[r2SCAN] triclinic Ca2SnS4 [P-1]: r2SCAN high-frequency relative permittivity = 8.32